Computed values

RS-DDH run on In₂CuSe₃Cl (P1), neutral point defect V_Cl, 35-atom cell finished: theoretical widest gap near the Fermi level = 1.371 eV, theoretical gap between filled and empty levels = 0.379 eV, net spin moment of the cell = 1 μB, largest spin moment on one atom = 0.261 μB
DFT-r2SCAN run on Cs2Cd2OSe2 (C2/m), (010) surface, 10.8 Å film finished: surface energy = 0.40 J/m²
DFT-r2SCAN run on CuSiAsS (R3m), (11-20) surface, 9.4 Å film finished: mean distance to the nearest neighbour = 2.211 Å, distance between the film's outermost nuclei = 8.149 Å, shortest distance between two atoms = 2.073 Å
HSE06+D3(BJ) run on PtZrSe₂Te₂ (P3m1), point defect Cl_Se (next to 3 Zr), 1 in 8 finished: substitution energy = -0.12 eV
PET-OMat-S (machine-learned potential) run on InCuHf₂ (I4/mmm) (remark: without LO-TO splitting) finished: highest zone-center phonon = 173 cm⁻¹
SOGGA11 run on ordered Zr₃In₀.₇₅Ga₀.₂₅ (P4/mmm), neutral point defect Zr_In (site 1 of 2), 32-atom cell finished: density of states within about 0.4 eV of the Fermi level = 1.044 states/eV per atom
HSE06+D3 run on ordered GaTe₀.₂₅S₀.₇₅ (Cm), two-dimensional structure, 2 layers (remark: doubtful) finished: electron affinity = 3.35 eV
DFT-PBEsol run on InAu2Sb (P4/mmm), Ge substituting for Sb, 1 in 8 finished: density of states within about 0.4 eV of the Fermi level = 0.421 states/eV per atom
DFT-PBEsol run on MgIr8, (110) film, about 12 Å thick ({100} on the underlying cubic axes), with Co for the outermost Ir finished: magnetic moment = 0.65 μB per atom
DFT-r2SCAN run on In₄SiCS₂ (I4̄2m) finished: electron effective mass = 0.09 electron masses
HSE06+D3(BJ) run on TaHfSe (P4/nmm), two-dimensional structure, 3 layers finished: theoretical band gap = 0.00 eV
r²SCAN+rVV10 run on NiCuO₂ (I4₁22) finished: density of states within about 0.4 eV of the Fermi level = 0.506 states/eV per atom, energy of mixing from CuO and NiO in the P42/mmc structure = 7.016 meV/atom